Calculated properties

C12H9NOS2 (P2_1/c, #14), 1 GPa
functional: HSE06+D3
electron effective mass: 3.53 m₀

C7H5NO5 (P-1, #2)
functional: N12
electron effective mass: 4.00 m₀

PbCs2Cl5Br (I4mm, #107)
functional: hybrid DFT (HSE06)
electron effective mass: 0.57 m₀

C6H11NO2 (Pna2_1, #33)
functional: r2SCAN+D3(BJ)
electron effective mass: 1.84 m₀